According to DFT (LDA), the rhombohedral Cd2PCl (11-20) surface in R3m (thickness t = 8.6 Å) has an electron affinity of 4.7 eV.
According to HSE06@PBE, the (111) surface of vacancy-ordered double perovskite Cs2SnCl6 in Fm-3m (6.2 Å film) has an ionization energy of 7.9 eV.
At the DFT-PBEsol level, the (11-20) facet of rhombohedral potassium lutetium tetrafluoride (KLuF4) in R-3m (thickness t = 5.8 Å) shows a surface energy of 0.3 J/m².
According to DFT-PBEsol, the point defect C_N (site 2 of 2) in beta-tin nitride (1 of 16 replaced) has a lattice constant a of 8.898 Å, a lattice constant c of 3.427 Å, a mean distance from the doped site to its 3 nearest neighbours of 2.101 Å and a change in volume per atom of 1.295 %.